Calculations on the reaction Ru(dmbd)* + O* → Ru* + CH3C(CH2)C(CH2)(CH3)O* on Ru(0001) (dmbd: 2,3-dimethylbutadiene) with rev-vdW-DF2 (remark: this method missed its lab check; the saddle is only one stage's, and another may be higher; DFT didn't follow the whole path) yield an activation energy relative to the separately adsorbed reactants of 2.61 eV.
With r2SCAN+rVV10//rev-vdW-DF2, we obtain for the reaction HF* + O* → OH* + F* on Mo(321) (remark: the same calculation in rev-vdW-DF2 missed its lab check) an activation energy relative to the separately adsorbed reactants of 0.01 eV.